Computed values

| Crystal | Space group | System | Functional | Energy of formation [eV] |
|---|---|---|---|---|
| TiNi9Sb2 | P4/mmm | neutral Ni vacancy (site 2 of 4), 48-atom cell, from the pure elements | DFT (r2SCAN) | 0.47 |